## Si: the Si(001) surface with 1 Al, 2 O and 1 H added, structure 23df06
PBEsol results
energy from the start: 0.25 eV